DFT results

Q: What does derived from HSE06, and from the study of self-trapping (r2SCAN+rVV10, with the carrier's self-interaction removed), with any spin-orbit correction give for Cs2WO(O2)F4 [P-1]?
A: The theoretical band gap, with any spin-orbit shift, less the depth of the self-trapped hole's level is 2.13 eV.